Computed values

At the r²SCAN level, BiCsN (C2/m) shows a length of lattice vector a of 9.467 Å, a cell parameter along the b axis of 5.488 Å, a lattice constant c of 9.158 Å, a crystal density of 5.193 g cm⁻³, a mean nearest-neighbour (NN) spacing of 2.524 Å and a conventional unit-cell parameter β of 106.9 °.